{"formula": "manganese chromium tungsten oxide (MnCr2WO8)", "sg": "#65", "case": "neutral vacancy on the O sublattice (V_O) (next to 1 Cr, 1 Mn and 1 W), 24-site supercell", "xc": "r²SCAN", "remark": "not the ground state", "N(E) within ~0.4 eV of E_F [states/eV per atom]": 0.068, "spin polarisation near the Fermi level [%]": 61.77, "total spin moment per cell [μ_B]": 18, "maximum atom-resolved spin moment [μ_B]": 3.360}
{"formula": "ZrPd5Zn4 intermetallic", "sg": "#123", "case": "Al substitutional on Zn (Al_Zn) (site 2 of 2), 1 out of 16", "xc": "r2SCAN+SOC", "remark": "doubtful: it includes the strain energy of another functional's geometry", "substitution energy [eV]": -0.64}